First-principles data

r2SCAN meta-GGA run on Nb12WO33 (C2, #5) (remark: signs depend on the cell's orientation) finished: piezoelectric modulus d14 = -0.8 pC/N, piezoelectric modulus d16 = -1.4 pC/N, piezoelectric modulus d21 = 3.1 pC/N, piezoelectric modulus d22 = -7.5 pC/N, piezoelectric modulus d23 = 2.6 pC/N, piezoelectric modulus d25 = -2.0 pC/N
r2SCAN+U and HSE06 run on CaLaFeWO6 (P1, #1) (remark: signs depend on the cell's orientation) finished: piezoelectric modulus d21 = 0.0 pC/N, piezoelectric modulus d22 = 0.2 pC/N, piezoelectric modulus d23 = -0.1 pC/N, piezoelectric modulus d24 = -1.0 pC/N, piezoelectric modulus d25 = -0.3 pC/N, piezoelectric modulus d26 = -1.9 pC/N
r2SCAN meta-GGA run on Ag2ZnGeS4 (Pmn2_1, #31) (remark: signs depend on the cell's orientation) finished: piezoelectric modulus d15 = -7.0 pC/N, piezoelectric modulus d24 = -13.8 pC/N, piezoelectric modulus d31 = -0.7 pC/N, piezoelectric modulus d32 = -4.6 pC/N, piezoelectric modulus d33 = 5.0 pC/N
r2SCAN meta-GGA run on Ti2FeNiSb2 (R3m) (remark: signs depend on the cell's orientation) finished: piezoelectric modulus d15 = 9.9 pC/N, piezoelectric modulus d22 = 8.7 pC/N, piezoelectric modulus d31 = 4.4 pC/N, piezoelectric modulus d33 = -7.5 pC/N
r2SCAN meta-GGA run on CaZr(AsO4)2 (I-4m2, #119) (remark: signs depend on the cell's orientation) finished: piezoelectric modulus d15 = 6.6 pC/N, piezoelectric modulus d31 = 0.9 pC/N
r2SCAN meta-GGA run on wurtzite-derived ZnTiN2 (remark: signs depend on the cell's orientation) finished: piezoelectric modulus d15 = -0.9 pC/N, piezoelectric modulus d24 = 0.0 pC/N, piezoelectric modulus d31 = 3.1 pC/N, piezoelectric modulus d32 = 2.6 pC/N, piezoelectric modulus d33 = -7.0 pC/N
r2SCAN+U and HSE06 run on h-YMnO3 (P6_3cm, #185) (remark: signs depend on the cell's orientation) finished: piezoelectric modulus d15 = 3.9 pC/N, piezoelectric modulus d31 = -0.3 pC/N, piezoelectric modulus d33 = 1.0 pC/N
r2SCAN and HSE06 run on GdY15O24 (C2, #5) (remark: signs depend on the cell's orientation) finished: piezoelectric modulus d14 = 0.0 pC/N, piezoelectric modulus d16 = 0.1 pC/N, piezoelectric modulus d21 = 0.0 pC/N, piezoelectric modulus d22 = 0.1 pC/N, piezoelectric modulus d23 = 0.0 pC/N, piezoelectric modulus d25 = 0.0 pC/N
r2SCAN+U and HSE06 run on MgMnTeO6 (P312) (remark: signs depend on the cell's orientation) finished: piezoelectric modulus d14 = 2.9 pC/N, piezoelectric modulus d22 = -1.0 pC/N
r2SCAN meta-GGA run on Zn7P10 (Fdd2, #43) (remark: signs depend on the cell's orientation) finished: piezoelectric modulus d15 = -1.6 pC/N, piezoelectric modulus d24 = -2.7 pC/N, piezoelectric modulus d31 = 3.6 pC/N, piezoelectric modulus d32 = 0.2 pC/N, piezoelectric modulus d33 = -7.2 pC/N
r2SCAN+rVV10 and r2SCAN run on Mg3CdTe4 (P-43m, #215) (remark: signs depend on the cell's orientation) finished: piezoelectric modulus d14 = 7.2 pC/N
r2SCAN meta-GGA run on Sr4Zr4O11 (P1, #1) (remark: signs depend on the cell's orientation) finished: piezoelectric modulus d21 = 0.0 pC/N, piezoelectric modulus d22 = 2.6 pC/N, piezoelectric modulus d23 = -0.1 pC/N, piezoelectric modulus d24 = -2.9 pC/N, piezoelectric modulus d25 = -1.1 pC/N, piezoelectric modulus d26 = 2.5 pC/N
r2SCAN+rVV10 and r2SCAN run on MgHgTe2 (P-4m2, #115) (remark: signs depend on the cell's orientation) finished: piezoelectric modulus d15 = -5.0 pC/N, piezoelectric modulus d31 = -4.2 pC/N
r2SCAN meta-GGA run on LaTiSbO6 (P312, #149) (remark: signs depend on the cell's orientation) finished: piezoelectric modulus d14 = -4.9 pC/N, piezoelectric modulus d22 = -0.2 pC/N
r2SCAN meta-GGA run on La3AgGeS7 (P6_3, #173) (remark: signs depend on the cell's orientation) finished: piezoelectric modulus d14 = -2.9 pC/N, piezoelectric modulus d15 = -6.3 pC/N, piezoelectric modulus d31 = -6.0 pC/N, piezoelectric modulus d33 = 10.4 pC/N
r2SCAN meta-GGA run on BaB12H12 (P31c) (remark: signs depend on the cell's orientation) finished: piezoelectric modulus d11 = 4.4 pC/N, piezoelectric modulus d15 = 1.7 pC/N, piezoelectric modulus d31 = 0.1 pC/N, piezoelectric modulus d33 = 0.0 pC/N
r2SCAN+rVV10 and r2SCAN run on Ag2CdGeTe2Se2 (C2, #5) (remark: signs depend on the cell's orientation) finished: piezoelectric modulus d34 = -1.5 pC/N, piezoelectric modulus d36 = -4.1 pC/N
r2SCAN and HSE06 run on BaCrTeO6 (C2, #5) (remark: signs depend on the cell's orientation) finished: piezoelectric modulus d34 = 5.3 pC/N, piezoelectric modulus d36 = 5.2 pC/N
r2SCAN meta-GGA run on stannite-type CuZn2GaS4 (remark: signs depend on the cell's orientation) finished: piezoelectric modulus d14 = -2.3 pC/N, piezoelectric modulus d36 = -2.1 pC/N
r2SCAN meta-GGA run on Mg2InSbN4 (Pmn2_1, #31) (remark: signs depend on the cell's orientation) finished: piezoelectric modulus d15 = 6.7 pC/N, piezoelectric modulus d24 = 6.0 pC/N, piezoelectric modulus d31 = 3.1 pC/N, piezoelectric modulus d32 = 4.5 pC/N, piezoelectric modulus d33 = -8.4 pC/N
r2SCAN meta-GGA run on TlZnPO4 (P2_1, #4) (remark: signs depend on the cell's orientation) finished: piezoelectric modulus d34 = -2.4 pC/N, piezoelectric modulus d36 = -0.4 pC/N
r2SCAN meta-GGA run on La2AgInS5 (Cmc2_1, #36) (remark: signs depend on the cell's orientation) finished: piezoelectric modulus d15 = 7.4 pC/N, piezoelectric modulus d24 = -18.4 pC/N, piezoelectric modulus d31 = 4.0 pC/N, piezoelectric modulus d32 = 5.7 pC/N, piezoelectric modulus d33 = -11.7 pC/N
r2SCAN meta-GGA run on LiNbWO6 (P-421m) (remark: signs depend on the cell's orientation) finished: piezoelectric modulus d14 = -45.6 pC/N, piezoelectric modulus d36 = -0.9 pC/N
r2SCAN+rVV10 and r2SCAN run on HgCd3Te4 (I-42m, #121) (remark: signs depend on the cell's orientation) finished: piezoelectric modulus d14 = -4.7 pC/N, piezoelectric modulus d36 = -4.7 pC/N